Calculated properties

Calculations on a Zr atom (in C9H24N3Zr; bonded to 3 N, and to 2 O of the surface) of the adsorbed product of the step O-H* + Zr(NEtMe)4 → O-Zr(NEtMe)3* + HNEtMe on a-Ta₂O₅ (4.7 OH/nm²) (adsorbate coverage of 0.79 per nm²) with r2SCAN+rVV10 (remark: one small patch, and a learned potential made the glass; the surface is metastable, as it has a lower form; the product may have lower forms) yield a min. Zr-N bond distance of 2.03 Å, a length of the longest zirconium–nitrogen bond of 2.13 Å, a shortest Zr–O_surf bond distance of 2.11 Å, a Zr-O bond length to surface (max) of 2.35 Å and a perpendicular height above the outermost heavy atom of the adsorbate-free substrate of 0.4 Å.